First-principles data

RbKPb2Sb2 [Cm] was studied in GW (G₀W₀@r2SCAN), where its calculated energy band gap equals 0.41 eV.

Within rev-vdW-DF2, substitutional Te on the Sb site (Te_Sb) (next to 1 Mo, 1 P and 2 W) in WMoP2Sb2 [Cm] (doped with 8.33% tellurium) is found to have an average DOS within approximately ±0.4 eV of the Fermi level of 0.295 states/eV per atom.

Ti2Cu3Al(100) surface [Cmmm] (8.3-Å-thick slab) was studied in r²SCAN, where its average DOS within approximately ±0.2 eV of the Fermi level equals 0.623 states/eV per atom, its DOS spin polarization near EF equals 25.30 % and its maximum local spin moment equals 0.871 Bohr magnetons.

Within r²SCAN, SrY3Zn4 [P4/mmm] is found to have a cell length a of 5.163 Å and a c-axis lattice parameter of 7.194 Å.

Within PET-OMat-S (machine-learned potential), Mn4Fe2PtNi3 [P4mm] is found to have a bulk modulus B0 of 178 GPa.

Within HSE06@PBE, a nanosheet of ordered W0.5Mo0.5O3 [Pm] (1-layer slab) is found to have a calculated minimum direct band gap of 3.849 eV.

Within GGA-PBEsol, substitutional Ge on the Sn site (Ge_Sn) in In3Sn [P4/mmm] (site fraction 1/8) (remark: doubtful: the cells may differ in a second way, such as a distortion that only some of them made, so their differences needn't come from the stated change) is found to have a cell length a of 4.876 Å and a c-axis lattice parameter of 4.292 Å.

Within PBE0, Sr2NiH4 [I4/mmm] is found to have a calculated energy band gap of 1.41 eV.

Within r2SCAN+rVV10, NiAuSn4 [P21/c] is found to have an E_f of -0.07 eV/atom.

Within r²SCAN, a neutral C interstitial in W2Si [I4/mcm] (24-atom cell) is found to have a largest atomic shift in the host crystal of 0.364 Å.

The (110) surface of Al2SbBi [I-42d] (4.4 Å film) was studied in SevenNet-l3i5 (machine-learned potential), where its E_surf equals 0.36 J/m2.

Within LDA+U, magnesium orthovanadate(0001) surface [R-3m] (4.6-Å-thick slab) is found to have an electron affinity of 3.39 eV.

Within rVV10, a neutral vacancy on the Hf sublattice (V_Hf) in Hf2Zr2NbS10 [P-3m1] (45-atom supercell, elemental reference states) (remark: doubtful: the cells may differ in a second way, such as a distortion that only some of them made, so their differences needn't come from the stated change) is found to have a formation enthalpy of 7.10 eV.

Substitutional Ca on the Sr site (Ca_Sr) (site 2 of 2) in α-strontium metasilicate (site fraction 1/6) was studied in r²SCAN, where its calculated width of the largest electronic gap close to EF equals 5.338 eV and its calculated energy gap between occupied and unoccupied states equals 5.338 eV.

Within optB88-vdW, a neutral Rh antisite on the Hf site (Rh_Hf) in HfRuRhIn [F-43m] (32-atom supercell, elemental reference states) (remark: doubtful: it includes the strain energy of another functional's geometry) is found to have a formation enthalpy of 3.03 eV.

A thin (001)-oriented layer of Al5Se8 (with a thickness of about 10 Å) was studied in r²SCAN, where its average DOS within approximately ±0.2 eV of the Fermi level equals 0.324 states/eV per atom.